DFT results

r²SCAN run on LiYbSn (P6₃/mmc, no. 194) finished: computed bandgap = 0.00 eV
r²SCAN run on half-Heusler NiZnSb finished: computed bandgap = 0.00 eV
HSE06 run on RbGdO₂ (R3̄m, no. 166) finished: computed bandgap = 4.95 eV
HSE06 run on Rb₂AgAu (Fm3̄m, no. 225) finished: computed bandgap = 0.00 eV
HSE06 run on CsTaSe₅ (P2₁, no. 4) finished: computed bandgap = 1.15 eV
r²SCAN run on HgZrAs₂O₆ (R3̄, no. 148) finished: computed bandgap = 2.74 eV
HSEsol run on AgI (Cm, no. 8) finished: computed bandgap = 1.42 eV; vs measured: AgI (phase not stated): band gap 2.8 eV (direct)
HSE06 run on LuMg₂AlTe₅ (R3̄m, no. 166) finished: computed bandgap = 0.11 eV
PBE run on CsCr₅Te₂Se₆ (C2/m, no. 12) finished: computed bandgap = 0.12 eV
HSE06 run on KRuO₃ (R3̄m, no. 166) finished: computed bandgap = 2.34 eV
HSEsol run on K₃NaS₂ (Ibam, no. 72) finished: computed bandgap = 2.93 eV
PBE run on Tm₂Ir₅B₂ (R3̄m, no. 166) (remark: 4f levels left out) finished: computed bandgap = 0.00 eV
HSE06 run on tetragonal NaTaO3 (P4/mbm) finished: computed bandgap = 3.79 eV; vs measured: NaTaO3 (perovskite): band gap 4.0 eV (undoped photocatalyst)
HSE06 run on Bi₂ThO₃F₄ (P6₃/mmc, no. 194) finished: computed bandgap = 4.19 eV
HSE06 run on Cs3InBr6 (P21/c) finished: computed bandgap = 4.11 eV
r²SCAN run on Lu2O2Te (I4/mmm) finished: computed bandgap = 1.00 eV
r²SCAN run on MgHfN2 (R-3m) finished: computed bandgap = 1.58 eV
HSE06 run on matlockite-type BaIF (P4/nmm, no. 129) finished: computed bandgap = 5.05 eV
HSE06 run on DyLuS₃ (R3, no. 146) (remark: 4f levels left out) finished: computed bandgap = 3.07 eV
HSE06 run on AgHgSI (P2₁2₁2₁, no. 19) finished: computed bandgap = 2.28 eV
r²SCAN run on PrMg₂Rh₂Zn₂ (P4₂/mnm, no. 136) (remark: 4f levels left out) finished: computed bandgap = 0.00 eV
r2SCAN+rVV10 run on Ag₂CaSiS₄ (I4̄2m, no. 121) finished: computed bandgap = 0.77 eV
GW (G0W0 from r2SCAN) run on TmAgP₂Se₆ (P3̄1c, no. 163) (remark: 4f levels left out) finished: computed bandgap = 2.79 eV
r2SCAN+U run on LiMnCl₃ (R3̄, no. 148) finished: computed bandgap = 4.42 eV